DFT results

compound  space group  system  method  remark  volume per atom [Å³/atom]
Ga4C2SSe  I-4, no. 82  -  PBEsol  doubtful: two programs disagree under PBEsol  16.2
Ir3Fe  P4/mmm, no. 123  +1.2% (110) biaxial strain  r2SCAN  -  14.0
Ti2Au2CuZnAl2  P-4m2  -  r2SCAN  -  15.4
Rb2SeBr4I2  C2/m, no. 12  -  MACE-MPA-0 (machine-learned potential)  -  39.2